Calculated properties

At the HSE level, a N–N defect pair ($\mathrm{N_{O}}$–$\mathrm{N_{O}}$) in A-type La$_{2}$O$_{3}$ (charge +2, spin 1, on the O site with 6 La at a mean 2.73 Å and the O site with 4 La at a mean 2.39 Å, about Cs symmetry, nucleus: La with 6 O at 2.32 to 2.83 Å and 2 N at 2.61 to 2.93 Å, 2.93 Å from the atom with the most spin) (remark: the isotropic part lacks core polarization) shows a ¹³⁹La Fermi contact hyperfine coupling of 0.80 MHz and a b(¹³⁹La) (A∥ = a$_{iso}$ + 2b) of 5.10 MHz. According to r2SCAN on HSE06 geometries, a N–La defect pair ($\mathrm{N_{O}}$–$\mathrm{La_{Zr}}$) in monoclinic ZrO$_{2}$ (charge +3, spin 1/2, on the O site with 3 Zr at a mean 2.09 Å, about C1 symmetry, nucleus: La with 6 O at 2.21 to 2.43 Å and 1 N at 3.00 Å, part of the defect, 3.0 Å from the atom with the most spin) (remark: the isotropic part lacks core polarization) has a ¹³⁹La Fermi contact hyperfine coupling of -4.34 MHz and a b(¹³⁹La) (A∥ = a$_{iso}$ + 2b) of 0.35 MHz.